DFT results

At the MACE-MPA-0 (machine-learned potential) level, Ti₃SnO₈ (R3̄) (remark: doubtful: the cell and its end members may not have kept one structure) shows a ΔE_mix vs. Pa3̄ SnO₂ and Pa3̄ TiO₂ of 9.589 meV per atom.